* gaseous AlMe2(iPr), name: isopropyldimethylaluminium: r2SCAN-D4//ωB97X-D3(BJ) adiabatic ionization energy 7.63 eV